r²SCAN+U gives the (010) surface of Ca2FeSbO6 in P21/c (ending in 2 O over Ca, from the bulk band edges) an electron affinity (EA) of 4.2 eV.
r²SCAN with HSE06 band edges predicts that F on O's site in LiTaO3 in Pnma (site 4c at 0.39 0.25 0.69) (remark: further charges may be stable) has a no-phonon line energy for hole trapping by the defect in charge state 0 of 4.02 eV.
r²SCAN+rVV10 with HSE06 band edges gives Mn on Sb's site in Sb2S3 in C2/m (site 4i at 0.25 0 0.68) an emission bandwidth at room temperature for electron capture by a center of charge 0 of 0.40 eV.
DFT-r2SCAN predicts that the (101) Al2PtIrLa surface in #129 (La termination above IrAl) has a mean tensile surface stress (τ11 + τ22)/2 of 1.4 N/m.
DFT-r2SCAN gives interstitial F (F_{i}) diffusion in gold a 3D migration energy barrier Em of 0.38 eV.
r²SCAN with HSE06 band edges predicts that the point defect Ge_{Ca} in CaGe2O5 in #2 (remark: further charges may be stable) has a ZPL position for electron capture by a center of charge +2 of 2.52 eV, a Franck-Condon shift dFC for capture of an electron by a center of charge +2 of 1.60 eV, a ⟨ħω⟩ (e⁻ capture, initial q = +2) of 47 meV, a Huang–Rhys factor S (lower bound, electron capture, q = +2) of 33.7, a classical NMP barrier (e⁻ capture, initial charge state +2) of 0.13 eV and a free-to-bound emission peak (radiative electron capture, initial q = +2) of 0.92 eV.
r²SCAN with HSE06 band edges predicts that the point defect N_{O} in antimony sulfate in #14 (4e site (0.16, 0.56, 0.4)) has an unpaired electron number in the q = +1 state of 0.00, an unpaired electron number in the q = 0 state of 1 and an unpaired electron number in the q = -1 state of 0.00.
r²SCAN+rVV10 predicts that Pt2SnO6 in C2/m has a calculated electronic band gap of a single layer of 2.17 eV, a calculated Eg,dir (monolayer) of 2.45 eV and a calculated monolayer bandgap with SOC of 2.18 eV.
r²SCAN with HSE06 band edges gives Pr on Zn's site in Zn5TeSe4 in I-4m2 (site 4e at 0 0 0.4) (remark: 4f levels left out) a (+/0) thermodynamic transition level above the valence band edge of 2.05 eV and a (+/0) thermodynamic transition level below the conduction band edge of 0.02 eV.
r²SCAN+rVV10 with HSE06 band edges predicts that the point defect v_{In} in InRb6P3S14 in #15 (growth conditions giving the lowest defect formation energy) has a formation energy in the +1 charge state with the Fermi level at the valence band maximum of 0.85 eV, a formation energy in the 0 charge state with the Fermi level at the valence band maximum of 0.65 eV and a formation energy in the -1 charge state with the Fermi level at the valence band maximum of 2.05 eV.
r²SCAN with HSE06 band edges gives the point defect H_{i} in MgAgAs-type SnAuSc (growth conditions giving the lowest defect formation energy) a formation energy in the +1 charge state with the Fermi level at the valence band maximum of 1.82 eV, a formation energy in the 0 charge state with the Fermi level at the valence band maximum of 1.84 eV and a formation energy in the -1 charge state with the Fermi level at the valence band maximum of 1.87 eV.
DD-RSH-CAM predicts that the point defect v_{O} in Sm2O2CN2 in #164 (remark: further charges may be stable; 4f levels left out) has a (−/2−) thermodynamic transition level above the valence band edge of 5.39 eV and a (−/2−) thermodynamic transition level below the conduction band edge of 0.71 eV.
DFT-r2SCAN gives the (20-1) surface of NaGe6As6 in C2/m (ending in As over Ge) a surface relaxation Δz of the outer As atoms (relative to the slab center, outward positive) of -0.01 Å.
r²SCAN with HSE06 band edges predicts that the point defect Li_{Ca} in NbLaCa2O6 in #7 (on the 2a site, fractional coordinates 0.23, 0.25, 0.75) has a (+/−) thermodynamic transition level above the valence band edge of 1.07 eV and a (+/−) thermodynamic transition level below the conduction band edge of 4.03 eV.
r²SCAN with HSE06 band edges gives Sc on Zr's site in RbZr2(PO4)3 in R-3c (remark: further charges may be stable) an unpaired electron number in the q = 0 state of 1 and an unpaired electron number in the q = -1 state of 0.00.
DFT-r2SCAN predicts that the (110) A15 AuZr3 surface (Zr termination above Zr and Zr and, on the other side, Au termination above Zr) has a mean specific surface energy of 1.98 J m-2 and a mean direction-averaged surface stress (tensile positive) of 1.5 N/m.